We ran vdW-DF-cx on V_W^0 (site 1 of 3) in TaW3S5Se3 in P3m1 (36-atom host supercell) and found that its DOS near EF (about ±0.4 eV) is 0.355 states/eV per atom.
We ran DFT (PBEsol) on a neutral Sb vacancy in GeSb2Te4 in R-3m (28-atom cell, from the pure elements) and found that its formation energy E_f is 0.67 eV.